Simulation summary

With GGA-PBE, we obtain for tetragonal Rb2PdAgF6 [I4/mmm] a density of states within about 0.4 eV of the Fermi level of 0.291 states/eV per atom.
With GGA-PBE, we obtain for orthorhombic MnCoB4 [Pmm2] a density of states within about 0.4 eV of the Fermi level of 0.303 states/eV per atom.
Calculations on trigonal ScGe2GaTe5 [P3m1] with LDA yield a density of states within about 0.4 eV of the Fermi level of 0.391 states/eV per atom.
Calculations on a neutral Cu-on-Ag antisite in Ta2AgCu3 [P3m1] (24-atom cell) with r²SCAN yield a density of states within about 0.4 eV of the Fermi level of 0.542 states/eV per atom.